Computed values

Formula & Case & Functional & Remark & Partial charge (Bader) on the reacting carbon at the transition state [e] & Partial charge (Bader) on the reacting fluorine at the transition state [e] \\
\hline
single-layer MoS$_{2}$ with 1 of every 16 top-layer S atoms removed & etch step CH3F(g) → CH3 (near the surface, with no covalent bond to it) + F (on 2 Mo) (CH3F breaking its C-F bond), cell area 1.40 nm² & r2SCAN+rVV10 & charges from the smooth valence density & 0.00 & -0.67 \\